{"formula": "amorphous phase of In2O3", "case": "reaction In-O + NH3 → In-NH2 + H-O of one molecule with one In-O bond, at one 2.1 Å bond picked for a low transition state, with the attacked In bonded to 5 O, and the leaving O to 4 In at angles of 109°, 122° and 123° to the bond, at the transition state", "xc": "r2SCAN+rVV10", "remark": "a learned potential made the glass; other bonds change too; leaves out any barrier to the bond's final parting", "imaginary wavenumber with the rest of the glass held still [cm-1]": 319, "distance from the attacked In to the leaving O [Å]": 2.36, "distance from the attacked In to the molecule's N [Å]": 2.58, "distance from the molecule's N to the transferred H [Å]": 1.24, "distance from the leaving O to the transferred H [Å]": 1.18}
{"formula": "zinc-blende AlAs", "case": "point defect Re_Al, atoms exchanged with reservoirs of the pure elements", "xc": "r2SCAN with HSE06 band edges", "remark": "not checked against measurements", "formation energy with Fermi level in mid gap [eV]": 3.98, "most stable charge with Fermi level in mid gap [e]": 0.00}
{"formula": "cassiterite (SnO2)", "case": "point defect Cd_Sn, charge +1, spin 3/2, about C1 symmetry, nucleus: Cd with 6 O at 2.11 to 2.31 Å, part of the defect, 2.3 Å from the atom with the most spin", "xc": "PBEsol on HSE06 geometries", "remark": "another electronic state than HSE06's; the isotropic part lacks core polarization", "isotropic ¹¹¹Cd hyperfine coupling a [MHz]": 142, "axial ¹¹¹Cd hyperfine coupling b (A∥ = a + 2b) [MHz]": 10.3}
{"formula": "α-quartz SiO2", "case": "S_O-Zr_Si pair, charge +3, C1 symmetry, atom: the defect's S, with 1 O and 1 Si as neighbours", "xc": "r2SCAN meta-GGA", "on-site force constant (stiffest axis, with all other atoms held) [eV/Å²]": 34.2, "on-site force constant (middle axis, with all other atoms held) [eV/Å²]": 12.5, "on-site force constant (softest axis, with all other atoms held) [eV/Å²]": 3.46}